formula, symmetry, case, theory, electron work function [eV]
LaAgCu, -, "thin (110)-oriented layer, ≈8-Å-thick layer, indices in the ordered crystal's lattice basis", DFT-HSE06, 2.38
Ru5Rh, R32, "(10-10) surface, 6.7 Å film", HISS, 4.50
Sn3TeSe3, P21/m, "(001) surface, 11.6 Å film", SOGGA, 4.51
TiCo6Al5(010) surface, Cmmm, slab thickness = 18.1 Å, DFT-PBEsol, 4.96